[GGA-PBEsol] Sc2CuS2Te2O14 (P-1): total magnetic moment per atom = 0.05 Bohr magnetons per atom
[HSE] HfVO4, (001) film, about 10 Å thick ({110} on the underlying tetragonal axes), with S for the outermost O (remark: doubtful: the k-mesh, or the interpolation on it, may be too coarse): total magnetic moment per atom = 0.23 Bohr magnetons per atom
[HISS] (001) LaCrS3 surface (Pnma, #62), thickness t = 19.4 Å: total magnetic moment per atom = 0.60 Bohr magnetons per atom
[GGA-PBEsol] Zr5Fe4Rh (P4/mmm), (101) surface, 6.2 Å film: total magnetic moment per atom = 0.46 Bohr magnetons per atom
[r²SCAN] (100) Cs4RuO4 surface (I4/m, #87), thickness t = 12.8 Å (remark: not the ground state): total magnetic moment per atom = 0.22 Bohr magnetons per atom
[r²SCAN+rVV10] MnRu2Sn (Fm-3m) (remark: not the ground state): total magnetic moment per atom = 0.80 Bohr magnetons per atom
[HSE] (110) Fe2PtPd surface (P4/mmm, #123), thickness t = 7.6 Å (remark: doubtful: the run may have ended in a false, metastable or unconverged electronic or spin state): total magnetic moment per atom = 1.86 Bohr magnetons per atom
[r²SCAN] Pt5Ni (P-62m): total magnetic moment per atom = 0.47 Bohr magnetons per atom
[PBEsol+U+SOC] (11-20) LiCrSe2 surface (R-3m, #166), thickness t = 3.7 Å: total magnetic moment per atom = 0.75 Bohr magnetons per atom
[HSE] (010) Nb2Co3Ag surface (Ama2, #40), thickness t = 4.1 Å: total magnetic moment per atom = 0.99 Bohr magnetons per atom
[HSE] (110) IrCoGa2 surface (P4/mmm, #123), thickness t = 6.3 Å: total magnetic moment per atom = 0.46 Bohr magnetons per atom
[r²SCAN] MnNiSn4 (I422, #97): total magnetic moment per atom = 0.50 Bohr magnetons per atom
[r²SCAN+rVV10] AgNi2GaF8 (Cmmm, #65): total magnetic moment per atom = 0.33 Bohr magnetons per atom
[r²SCAN] (001) UPt surface (Cmcm, #63), thickness t = 7.9 Å: total magnetic moment per atom = 1.10 Bohr magnetons per atom
[GGA-PBEsol] Cs2IrCl4Br2 (I4/mmm, #139): total magnetic moment per atom = 0.11 Bohr magnetons per atom
[GGA-PBEsol] Mn4Ru8Sb3As (Pm-3m, #221): total magnetic moment per atom = 1.00 Bohr magnetons per atom
[HSE] (010) Fe3Al2 surface (Fdd2, #43), thickness t = 6.1 Å (remark: doubtful: the cells may differ in a second way, such as a distortion that only some of them made, so their differences needn't come from the stated change): total magnetic moment per atom = 1.65 Bohr magnetons per atom
[GGA-PBEsol] VMoCu10 (C2/m, #12): total magnetic moment per atom = 0.14 Bohr magnetons per atom
[GGA-PBEsol] PdFeCu3Ni2 (P1, #1): total magnetic moment per atom = 0.55 Bohr magnetons per atom
[MS0] (010) MnCr2TeO8 surface (Cmmm, #65), thickness t = 9.6 Å (remark: not the ground state): total magnetic moment per atom = 0.75 Bohr magnetons per atom
[HSE] VPd (Pnma), (100) surface, 13.8 Å film: total magnetic moment per atom = 1.14 Bohr magnetons per atom
[HSE] FeBiO4 (I41md), (110) surface, 4.8 Å film: total magnetic moment per atom = 0.50 Bohr magnetons per atom
[HSE] (110) Fe3CoPt4 surface (P4/mmm, #123), thickness t = 7.6 Å (remark: doubtful: the cells may be in different spin or electronic states, so their differences needn't come from the stated change): total magnetic moment per atom = 1.76 Bohr magnetons per atom
[HSE06+D3(BJ)] HfZrVTeSe5 (P1, #1): total magnetic moment per atom = 0.14 Bohr magnetons per atom
[DFT-LDA] Zr3Co3Zn2Hg (Amm2): total magnetic moment per atom = 0.00 Bohr magnetons per atom
[optB88-vdW] MnNiSe3 (R-3, #148) (remark: not the ground state): total magnetic moment per atom = 0.38 Bohr magnetons per atom
[DFT-LDA] (100) Rh2CoSb surface (I4/mmm, #139), thickness t = 7.9 Å: total magnetic moment per atom = 0.53 Bohr magnetons per atom
[DFT-LDA] ScCrO4 (I4_1/amd, #141): total magnetic moment per atom = 0.16 Bohr magnetons per atom
[GGA-PBEsol] (100) Fe2Pd3Ni surface (C2/m, #12), thickness t = 7.9 Å: total magnetic moment per atom = 1.37 Bohr magnetons per atom
[r²SCAN] Ti2MoCo (P4/mmm, #123): total magnetic moment per atom = 0.12 Bohr magnetons per atom
[GGA-PBEsol] Sc2FeCo3, (10-10) slab, about 8 Å thick, orientation given in the ordered crystal's axes, with zirconium in place of the outermost scandium: total magnetic moment per atom = 0.67 Bohr magnetons per atom
[HISS] HfNbMn2 (Fm-3m), (110) surface, 8.7 Å film: total magnetic moment per atom = 1.03 Bohr magnetons per atom